| formula | symmetry | case | functional | remark | result |
|---|---|---|---|---|---|
| amorphous In-Ga mixed oxide with a molar In-to-Ga ratio of 2:1 | - | O atom (bonded to 2 In and 1 Ga at 1.86 to 2.13 Å), defect-free quenched configuration #4 | HSE06 on r²SCAN geometries | such values missed their lab check; a learned potential made the glass | quadrupole coupling C_Q of ¹⁷O 5.54 MHz |
| HF-mediated In–P bond scission in the InP model cluster In(OH)2(H2O)-PH2 in water | - | with 6 extra explicit water molecules and 1 M etchant, route where the new group first attaches to the metal | ωB97M-V/SMD//B3LYP-D4 | this method missed its lab check; the metal has fewer neighbors than in many solids, so may react far more easily than its film; the metal may hold too few waters; ωB97M-V's barriers on metals are below measured ones | gas-phase electronic part of the Gibbs energy barrier at 25 °C 113.8 kJ/mol; continuum solvation part of the Gibbs energy barrier at 25 °C -21.3 kJ/mol; zero-point part of the Gibbs energy barrier at 25 °C -10.0 kJ/mol; thermal enthalpy part of the Gibbs energy barrier at 25 °C -4.4 kJ/mol; entropic (-TΔS) part of the Gibbs energy barrier at 25 °C 12.3 kJ/mol |
| hydroxylated α-Al2O3(0001) (15.3 bridging OH/nm²) | - | band of the antisymmetric C-H stretch of CH3 bonded to Si (4 modes per cell) at the reacting site before the step O-H* + O-SiMe2(NMe2)* → (O)2SiMe2* + HNMe2 (earlier: SiMe2(NMe2)2 binds at O-H and loses NMe2 as HNMe2), cell area 1.4 nm² | r²SCAN+rVV10 | such values missed their lab check in r2SCAN+rVV10 | harmonic wavenumber of the band's lowest mode 3071 cm-1; harmonic wavenumber of the band's highest mode 3110 cm-1 |
| Al-site-doped AlAs (F-43m) with 6.8×10²⁰ Cd atoms per cm³ (3.12% of that sublattice) | - | periodic charge-neutral doping, pristine r2SCAN lattice constants, SOC not included | HSE06 on r²SCAN geometries | not checked against measurements | dopant scattering potential for holes (rms matrix element times cell volume, between states 0.55 Å⁻¹ apart and 0.17 eV from the band edge) 100 eV Å³ |
| CH2CHCH/SiCl-covered δ-Ni2Si(100) (b < a < c, Ni-terminated, 8.6 SiCl/nm²) | - | surface cell area 1.05 nm² | RPBE//rev-vdW-DF2 | the same calculation in rev-vdW-DF2 missed its lab check on clean surfaces; the surface itself rearranges; the layer rearranges into a higher form than its reference, and a lower one may exist; the layer has a lower arrangement that the search missed | formation energy (against CH4(g) and H2(g)) 7.88 eV; change in adsorption energy from the clean surface (positive if weaker) 4.03 eV |
| Ru2Al3 | I4/mmm, tetragonal | freestanding 0.87 nm (110) film, conduction along [1-10] at 300 K, 4 atomic planes thick | r²SCAN | not checked against measurements | ballistic conductance per width (Fermi level shifted by -0.2 eV) 7.04 G₀/nm; ballistic conductance per width (Fermi level shifted by -0.1 eV) 6.70 G₀/nm; ballistic conductance per width (Fermi level shifted by +0.1 eV) 5.43 G₀/nm; ballistic conductance per width (Fermi level shifted by +0.2 eV) 4.85 G₀/nm |
| amorphous In-Zn mixed oxide with a molar In-to-Zn ratio of 1:2 | - | O atom (bonded to 1 In and 3 Zn; 3.68 Å from the defect) at interstitial H (charge -1; as a hydroxyl; nearest metals Zn at 2.2 Å, Zn at 2.4 Å, Zn at 2.5 Å, In at 2.7 Å and In at 2.7 Å) | r²SCAN | such values missed their lab check; a learned potential made the glass; metals trap two of the electrons, and in HSE06 such forms are almost never as stable as charge +1; includes a lasting rearrangement of the glass | quadrupole coupling C_Q of ¹⁷O -3.51 MHz; field-gradient asymmetry η 0.44 |
| wurtzite GaN | P63mc | In on Ga's site next to a vacancy of Ga, net spin 3 μB at charge 0 and 2 μB at charge -1 | HSE | the spin is unsure; such values missed their lab check | relaxation energy (charge 0, from the geometry of charge -1) 0.50 eV; Huang Rhys factor (charge 0, from the geometry of charge -1) 13; effective phonon energy (charge 0, along the 0/-1 configuration coordinate) 31 meV; relaxation energy (charge -1, from the geometry of charge 0) 0.53 eV; Huang Rhys factor (charge -1, from the geometry of charge 0) 13; effective phonon energy (charge -1, along the 0/-1 configuration coordinate) 33 meV |
| adsorbed Rh(acac)(CO)2 → adsorbed Rh(CO)2 + adsorbed acac on Rh(111) pre-covered by C2H5 at 5.1 nm⁻² | - | 1.57 nm² cell, acac: acetylacetonate | harmonic transition-state theory on RPBE//rev-vdW-DF2 | the barrier may be too high, as the path starts above the reactants' lowest state; a lower path may have been missed; may be too fast, as any rise to the separated fragments isn't counted; the reactant is unbound in this method, so this means little | log10 of the forward rate constant in s⁻¹ (200 °C) -22.2; log10 of the forward rate constant in s⁻¹ (300 °C) -16.2; log10 of the forward rate constant in s⁻¹ (400 °C) -12.0 |
| TiN | Fm-3m, cubic | freestanding 1.6-nm-diameter nanowire oriented along the [100] direction, wire stoichiometry Ti45N45, 90 atoms in the 1D unit cell | RPBE on rescaled r²SCAN geometries | - | density of states at the Fermi level 0.517 states/(eV atom) |
| wurtzite Al0.75Sc0.25N doped with Si (6.25% of cation sites), charge-compensated by cation vacancies (2.08% of cation sites) | - | Al32Sc12Si3N48 SQS (one configuration), (0001) film strained biaxially by +2%, homogeneous +P to -P or reverse switching through the layered hexagonal structure | r²SCAN+rVV10 | not checked against measurements | switching barrier 171.2 meV per formula unit; energy of the reversed state relative to the start, with the dopants left in place 0.5 meV per formula unit; spontaneous polarization (half the charge switched along c) 104.9 μC/cm² |
| interstitial H in amorphous In-Ga-Zn oxide (In:Ga:Zn = 1:2:1) | - | 171-atom sample no. 1 | HISS + transition-state theory with r²SCAN prefactors | a learned potential made the glass; the activation energy is too high, to judge by measurements | log10 of the diffusivity's Arrhenius prefactor in cm²/s (charge +1, 100 to 400 °C) -1.6 |
| O vacancy with 2 added F atoms near the amorphous SiO2/amorphous InGaZnO4 interface | - | at a depth of 0.3 Å in amorphous SiO2 from interface 1 | r²SCAN | one site in one model; a nearby site is lower; a lower state of another sort isn't counted; its depth differs with its charge; not checked against measurements | binding energy (positive if bound) relative to 2 free F atoms (Fermi level at mid-gap of amorphous InGaZnO4) 8.23 eV; binding energy (positive if bound) relative to 2 free F atoms (Fermi level at the CBM of amorphous InGaZnO4) 9.74 eV |
| amorphous 3:2:1 indium-gallium-zinc oxide | - | O atom (bonded to 2 In and 1 Zn; to 2 In, 1 Ga and 1 Zn without the defect; 3.43 Å from the defect) at interstitial H (charge -1; as H on metal; nearest metals Ga at 1.6 Å, In at 2.3 Å, Zn at 2.7 Å, In at 2.8 Å and In at 3.3 Å) | r²SCAN | such values missed their lab check; a learned potential made the glass; usually not the lowest form at this charge | quadrupole coupling C_Q of ¹⁷O 3.51 MHz; field-gradient asymmetry η 0.32 |
| monoclinic HfO2 | P21/c | C on O's site next to Lu on Hf's site, charge 0, spin 1/2, on the O site with 3 Hf at a mean 2.08 Å, about C1 symmetry, nucleus: Hf with 7 O at 2.05 to 2.22 Å, 3.07 Å from the atom with the most spin | HSE | - | net spin on the atom (in its Voronoi cell) 0.007 electrons; net d spin on the atom (in its PAW sphere) 0.006 electrons |
| amorphous In-Zn mixed oxide with a molar In-to-Zn ratio of 1:1 | - | O atom (bonded to 2 In and 1 Zn; to 3 In and 1 Zn without the defect; 2.91 Å from the defect) at an O vacancy holding two H (charge 0; as two H on metals; the missing O was bonded to 3 In; nearest metals In at 1.9 Å, In at 2.3 Å, In at 2.4 Å, Zn at 3.2 Å and Zn at 3.3 Å) | r²SCAN | not checked against measurements; a learned potential made the glass; includes a lasting rearrangement of the glass; with the core hole its sign may differ | initial-state O 1s binding-energy shift (relative to its element's mean in the defect-free film) -0.06 eV; initial-state O 1s binding-energy shift (relative to the same atom without the defect) -0.14 eV |
| clean InAs(111)B-2×2 | - | reaction AsH2C(CH3)3(g) → AsHC(CH3)3* + H* (dissociative adsorption) at two atoms of one trimer (bare As and bare As), 1.92 nm² cell | ωB97M-V//r²SCAN+rVV10 | not checked against measurements | adsorption energy before reaction (negative if bound) -0.54 eV; reaction energy (from the separated reactants to the product) -0.48 eV |
| free-standing (101) slab of tetragonal (P42/nmc) ZrO2 with 6 cation layers | - | indexed on a 3.6 × 3.6 × 5.2 Å cell, with 2 H2O taken up on each face, doped with 2 N for O and 1 O vacancy per 45 Å² cell, dopants in the outermost cation layer | one-shot HSE06 on r²SCAN+rVV10 orbitals and geometries | not checked against measurements | solution energy (taking up NH3 and giving off H2O) 1.125 eV per N |
| amorphous 3:1:2 indium-gallium-zinc oxide | - | O atom (bonded to 4 In; 2.93 Å from the defect) at an O vacancy holding one H (charge +1; as H on metal; the missing O was bonded to 3 In and 1 Ga; nearest metals Ga at 1.9 Å, In at 2.2 Å, In at 2.3 Å, In at 2.7 Å and Zn at 3.0 Å) | LAK on r²SCAN geometries | such values missed their lab check; a learned potential made the glass | quadrupole coupling C_Q of ¹⁷O -2.19 MHz |
| zircon-type ZrSiO4 | - | vacancy–vacancy defect pair (V_{O}–V_{O}), charge -1, spin 1/2, about C2 symmetry, nucleus: O with 1 Si at 1.62 Å and 2 Zr at 2.13 to 2.26 Å, 3.96 Å from the atom with the most spin, mean of 2 alike | HSE | this charge is never the stable one; the sign means little, as η is near 1 | quadrupole coupling eQVzz/h of ¹⁷O -2.73 MHz; field-gradient asymmetry η 0.92 |
| Al3Sc | Pm-3m, cubic | vacancy-assisted osmium migration, on the Al sublattice, in a pair with one Al vacancy | PBEsol on r²SCAN geometries | not checked against measurements | solute-vacancy binding energy (positive if they attract) 0.03 eV |
| gaseous Ru(MeCp)2 | - | name: bis(methylcyclopentadienyl)ruthenium | G0W0@ωB97X-D3(BJ)//ωB97X-D3(BJ) | not checked against measurements | binding energy of occupied level 7 (counted from the highest, with levels of like energy grouped) 12.7 eV; binding energy of occupied level 8 (counted from the highest, with levels of like energy grouped) 13.1 eV; binding energy of occupied level 9 (counted from the highest, with levels of like energy grouped) 13.2 eV; binding energy of occupied level 10 (counted from the highest, with levels of like energy grouped) 13.5 eV; binding energy of occupied level 11 (counted from the highest, with levels of like energy grouped) 13.9 eV; binding energy of occupied level 12 (counted from the highest, with levels of like energy grouped) 14.2 eV |
| α-cristobalite SiO2(101) surface with 4.9 single silanol groups per nm² | - | band of the C-C stretch of CH bonded to two C and Hf (mixed with the bend of CH bonded to two C and Hf; C-C stretch of CH3 bonded to C; the higher in wavenumber of 2 such; one mode per cell) at the reacting site after the step O-H* + Hf(MeCp)2Me(OMe) → O-Hf(MeCp)Me(OMe)* + MeCpH, cell area 1.6 nm² | GGA-PBEsol | the product may have lower forms | mean length of the stretching bonds 1.420 Å |
| amorphous In-Ga mixed oxide with a molar In-to-Ga ratio of 1:2 | - | O atom (bonded to 1 In and 2 Ga at 1.84 to 2.09 Å), defect-free quenched configuration #5 | HSE06 on r²SCAN geometries | such values missed their lab check; a learned potential made the glass | quadrupole coupling C_Q of ¹⁷O 5.61 MHz |